Within WC, Cr2CdSe4 [#141] is found to have a largest spin moment on one atom of 2.806 μB.
A neutral Na vacancy in Na2CaOF2 [P4/mmm] (24-atom cell) was studied in DFT (PBEsol), where its largest spin moment on one atom equals 0.163 μB.